Computed values

orthorhombic WGe2SiO8 in Immm, no. 71, neutral tungsten antisite on the germanium site (W_Ge), 24-atom cell by PBE -> mean outward relaxation of the nearest neighbours around the defect 0.052 Å, maximum host-atom displacement 0.097 Å
hexagonal WCrSe4 in P-6m2, no. 187, neutral chromium vacancy (V_Cr), 24-atom cell by rev-vdW-DF2 -> mean outward relaxation of the nearest neighbours around the defect 0.050 Å, maximum host-atom displacement 0.073 Å
hexagonal RhCo in P-6m2, no. 187, neutral cobalt vacancy (V_Co), 36-atom cell by PBE -> mean outward relaxation of the nearest neighbours around the defect 0.002 Å, maximum host-atom displacement 0.043 Å
In3GaTeSe3 in P3m1, neutral Se vacancy (site 3 of 3), 32-atom cell by PBE+D3(BJ) -> mean outward relaxation of the nearest neighbours around the defect -0.283 Å, maximum host-atom displacement 0.285 Å
Sn3Ge5 in P3m1, neutral Sn vacancy (next to 3 Ge and 1 Sn), 32-atom cell by PBE -> mean outward relaxation of the nearest neighbours around the defect -0.698 Å, maximum host-atom displacement 2.246 Å
w-BN in P63mc, neutral B vacancy, under +1.5% of biaxial strain in the (0001) plane, 48-atom cell by PBE -> mean outward relaxation of the nearest neighbours around the defect 0.164 Å, maximum host-atom displacement 0.175 Å
trigonal Ga4Se3S in P3m1, no. 156, neutral selenium antisite on the sulfur site (Se_S), 32-atom cell by PBE+D3(BJ) -> mean outward relaxation of the nearest neighbours around the defect 0.036 Å, maximum host-atom displacement 0.037 Å
GaAl3O6 in Cm, neutral Al vacancy (site 3 of 3), 30-atom cell by PBEsol -> mean outward relaxation of the nearest neighbours around the defect 0.235 Å, maximum host-atom displacement 0.405 Å
monoclinic HfZrO4 in Pc, no. 7, neutral zirconium vacancy (V_Zr), 24-atom cell by PBE -> mean outward relaxation of the nearest neighbours around the defect 0.252 Å, maximum host-atom displacement 0.832 Å
monoclinic Ge3SSeTe in Cm, no. 8, neutral selenium antisite on the tellurium site (Se_Te), 24-atom cell by PBEsol -> mean outward relaxation of the nearest neighbours around the defect -0.074 Å, maximum host-atom displacement 0.146 Å
monoclinic Mo2S3Se in Pm, no. 6, neutral molybdenum vacancy (V_Mo) (next to 4 S and 2 Se), 36-atom cell by r2SCAN+D3(BJ) -> mean outward relaxation of the nearest neighbours around the defect 0.007 Å, maximum host-atom displacement 0.148 Å
tetragonal ReSTe in I-4m2, no. 119, neutral sulfur vacancy (V_S), 24-atom cell by PBE -> mean outward relaxation of the nearest neighbours around the defect -0.026 Å, maximum host-atom displacement 0.058 Å
trigonal H2NiO2 in P-3m1, no. 164, neutral hydrogen vacancy (V_H), 45-atom cell by r2SCAN+rVV10 -> mean outward relaxation of the nearest neighbours around the defect 0.048 Å, maximum host-atom displacement 0.448 Å
trigonal MoN in P31c, no. 159, neutral nitrogen vacancy (V_N) (site 2 of 2), 48-atom cell by LDA -> mean outward relaxation of the nearest neighbours around the defect 0.013 Å, maximum host-atom displacement 0.042 Å
monoclinic AlB5N6 in Cm, no. 8, neutral nitrogen vacancy (V_N) (site 6 of 6), 36-atom cell by rVV10 -> mean outward relaxation of the nearest neighbours around the defect 0.010 Å, maximum host-atom displacement 0.362 Å
icosahedral boron arsenide (B6As), neutral arsenic vacancy (V_As), 28-atom cell by PBE -> mean outward relaxation of the nearest neighbours around the defect 0.080 Å, maximum host-atom displacement 0.228 Å
trigonal Al3PAs2 in P3m1, no. 156, neutral aluminum vacancy (V_Al) (next to 4 As), 24-atom cell by r²SCAN -> mean outward relaxation of the nearest neighbours around the defect -0.073 Å, maximum host-atom displacement 0.128 Å
trigonal Al3N2P in P3m1, no. 156, neutral aluminum vacancy (V_Al) (site 3 of 6), 36-atom cell by r²SCAN -> mean outward relaxation of the nearest neighbours around the defect 0.474 Å, maximum host-atom displacement 0.483 Å
3C-SiC in F-43m, neutral Si-on-C antisite, 54-atom cell by LDA -> mean outward relaxation of the nearest neighbours around the defect 0.241 Å, maximum host-atom displacement 0.241 Å
rhombohedral Y2ScAlO6 in R-3, no. 148, neutral yttrium vacancy (V_Y), 40-atom cell by r²SCAN -> mean outward relaxation of the nearest neighbours around the defect 0.183 Å, maximum host-atom displacement 0.318 Å
GeSnO4 in Cmmm, neutral Ge vacancy, 24-atom cell by r²SCAN -> mean outward relaxation of the nearest neighbours around the defect 0.153 Å, maximum host-atom displacement 0.248 Å
Ta3NbSi4C8 in I-4m2, neutral Si-on-Ta antisite (site 2 of 2), 32-atom cell by PBEsol -> mean outward relaxation of the nearest neighbours around the defect -0.139 Å, maximum host-atom displacement 0.140 Å
tetragonal TlInTe5 in I-4, no. 82, neutral tellurium vacancy (V_Te) (4-fold site), 28-atom cell by PBEsol -> mean outward relaxation of the nearest neighbours around the defect -0.226 Å, maximum host-atom displacement 0.234 Å
Al4PBi2Sb in P3m1, neutral Sb vacancy, 32-atom cell by r²SCAN -> mean outward relaxation of the nearest neighbours around the defect -0.708 Å, maximum host-atom displacement 2.751 Å
CoPt2NiSi4 in Pm, neutral Si vacancy (site 2 of 4), 32-atom cell by r²SCAN -> mean outward relaxation of the nearest neighbours around the defect 0.023 Å, maximum host-atom displacement 0.116 Å
rhombohedral TiSiC2 in R3m, no. 160, neutral carbon antisite on the silicon site (C_Si), 28-atom cell by PBE -> mean outward relaxation of the nearest neighbours around the defect -0.254 Å, maximum host-atom displacement 0.254 Å
trigonal WMoS2Te2 in P3m1, no. 156, neutral molybdenum antisite on the tungsten site (Mo_W), 24-atom cell by PBE+D3(BJ) -> mean outward relaxation of the nearest neighbours around the defect -0.002 Å, maximum host-atom displacement 0.012 Å
tetragonal MgYAuPb in I-4m2, no. 119, neutral magnesium antisite on the lead site (Mg_Pb), under -1% of biaxial strain in the (001) plane, 32-atom cell by PBE -> mean outward relaxation of the nearest neighbours around the defect -0.007 Å, maximum host-atom displacement 0.295 Å
rhombohedral InScZnO4 in R3m, no. 160, neutral oxygen vacancy (V_O) (next to 3 In and 1 Zn), 28-atom cell by LDA -> mean outward relaxation of the nearest neighbours around the defect -0.101 Å, maximum host-atom displacement 0.322 Å
trigonal TaNbC in P3m1, no. 156, neutral niobium antisite on the tantalum site (Nb_Ta), 27-atom cell by PBE -> mean outward relaxation of the nearest neighbours around the defect 0.007 Å, maximum host-atom displacement 0.007 Å
triclinic BiSb3Se2Te4 in P1, no. 1, neutral bismuth antisite on the antimony site (Bi_Sb) (site 1 of 3), 30-atom cell by PBE+D3(BJ) -> mean outward relaxation of the nearest neighbours around the defect 0.058 Å, maximum host-atom displacement 0.100 Å
tetragonal Zr3GeO8 in I-42m, no. 121, neutral zirconium vacancy (V_Zr) (4-fold site), 24-atom cell by PBE -> mean outward relaxation of the nearest neighbours around the defect 0.063 Å, maximum host-atom displacement 0.282 Å